First-principles data

stibnite Sb₂S₃, substitutional beryllium on the antimony site, on the 4c site with 6 S neighbours at a mean 2.84 Å
functional: r2SCAN+rVV10 with HSE06 band edges
remark: this method missed its lab check
highest stable charge q: 1 e
lowest stable charge state: -1 e

cubic AlP, manganese interstitial defect
functional: HSE06 hybrid DFT
remark: a lower state may be missing; this method missed its lab check
highest stable charge q: 2 e
lowest stable charge state: 0.00 e

ordered Ga₀.₇₅Al₀.₂₅P (space group P4̄3m), substitutional carbon on the phosphorus site, an ordered alloy
functional: HSE06 hybrid DFT
remark: not checked against measurements
highest stable charge q: 0.00 e
lowest stable charge state: -1 e

galena (PbS) (space group Fm3̄m), sodium interstitial defect
functional: r2SCAN+rVV10 with HSE06 band edges
remark: a lower state may be missing; this method missed its lab check
highest stable charge q: 1 e
lowest stable charge state: 0.00 e

rhombohedral LaAlO3 (space group R-3c), Be on La's site
functional: r2SCAN with HSE06 band edges
remark: this method missed its lab check
highest stable charge q: 1 e
lowest stable charge state: -1 e

Ta₃N₅ (space group Cmcm), substitutional cobalt on the tantalum site, on the 4c site with 6 N neighbours at a mean 2.08 Å
functional: r2SCAN with HSE06 band edges
remark: a further charge may be stable; this method missed its lab check
highest stable charge q: 3 e
lowest stable charge state: -3 e

alpha-As₂Te₃ (space group C2/m), substitutional calcium on the arsenic site, on the 4i site with 3 Te neighbours at a mean 2.67 Å
functional: r2SCAN+rVV10 with HSE06 band edges
remark: a charge may not be stable; a further charge may be stable; this method missed its lab check
highest stable charge q: 1 e
lowest stable charge state: -1 e

Ge4Se3S (space group P-1), interstitial Pd, an ordered alloy
functional: HSE06 hybrid DFT
remark: a lower state may be missing; a further charge may be stable; a charge may not be stable; this method missed its lab check
highest stable charge q: 2 e

zinc-blende InSb, substitutional gold on the indium site
functional: r2SCAN+rVV10 with HSE06 band edges
remark: this method missed its lab check
highest stable charge q: 0.00 e

inverse spinel Zn₂SnO₄ (space group P4₁22), boron interstitial defect
functional: r2SCAN with HSE06 band edges
remark: a lower state may be missing; a further charge may be stable
highest stable charge q: 3 e
lowest stable charge state: 2 e

rhombohedral BaTiO₃, substitutional potassium on the barium site
functional: r2SCAN with HSE06 band edges
remark: a further charge may be stable; this method missed its lab check
highest stable charge q: 1 e
lowest stable charge state: -1 e

ordered Ge₀.₂₅Si₀.₇₅ (space group P4̄m2), substitutional titanium on the germanium site, an ordered alloy
functional: HSE06 hybrid DFT
remark: this method missed its lab check
highest stable charge q: 0.00 e
lowest stable charge state: -1 e

ordered In₀.₅Al₀.₅P (space group P4̄m2), tungsten interstitial defect
functional: DD-RSH-CAM
remark: a lower state may be missing; a charge may not be stable; this method missed its lab check
highest stable charge q: 3 e

rhombohedral Bi2Se3 (space group R-3m), Zr on Bi's site
functional: DD-RSH-CAM
remark: a further charge may be stable; this method missed its lab check
highest stable charge q: 1 e
lowest stable charge state: 0.00 e

Ca-for-Mo substitution in a freestanding 2H-phase MoS₂ monolayer
functional: HSE06 hybrid DFT
remark: a charge is only barely stable
highest accessible stable charge state q: 1 e
most negative stable charge state: -2 e

InAl3P4 (space group P-43m), Nb on Al's site, an ordered alloy
functional: DD-RSH-CAM
remark: a charge may not be stable
highest stable charge q: 2 e

ordered Mg₀.₅Zn₀.₅Se (space group P4̄m2), substitutional arsenic on the selenium site, an ordered alloy
functional: DD-RSH-CAM
remark: a further charge may be stable; this method missed its lab check
highest stable charge q: 4 e
lowest stable charge state: -1 e

polar orthorhombic ZrO₂, argon interstitial defect
functional: r2SCAN with HSE06 band edges
remark: the carriers may be the host's own; a lower state may be missing; a charge may not be stable; the guest may have taken a host atom's site; a further charge may be stable
highest stable charge q: 3 e

ordered Mg₀.₅Zn₀.₅O (space group Pmc2₁), hydrogen interstitial defect, an ordered alloy
functional: DD-RSH-CAM
remark: a lower state may be missing; this method missed its lab check
highest stable charge q: 1 e
lowest stable charge state: -1 e

ordered Mg₀.₂₅Zn₀.₇₅Se (space group P4̄3m), substitutional tantalum on the zinc site, an ordered alloy
functional: DD-RSH-CAM
highest stable charge q: 3 e
lowest stable charge state: 0.00 e

rutile TiO₂ (space group P4₂/mnm), substitutional zinc on the titanium site
functional: HSE06 hybrid DFT
highest stable charge q: 2 e
lowest stable charge state: -2 e

Zn4SeS3 (space group P-43m), H on S's site, an ordered alloy
functional: HSE06 hybrid DFT
remark: this method missed its lab check
highest stable charge q: 1 e
lowest stable charge state: -1 e

ordered Mg₀.₁₂₅Zn₀.₈₇₅Se (space group F4̄3m), nitrogen interstitial defect, an ordered alloy
functional: DD-RSH-CAM
remark: a lower state may be missing; this method missed its lab check
highest stable charge q: 1 e
lowest stable charge state: -1 e

ordered Mg₀.₇₅Cd₀.₂₅Te (space group P4̄3m), substitutional oxygen on the tellurium site, an ordered alloy
functional: DD-RSH-CAM
remark: a charge may not be stable
highest stable charge q: 1 e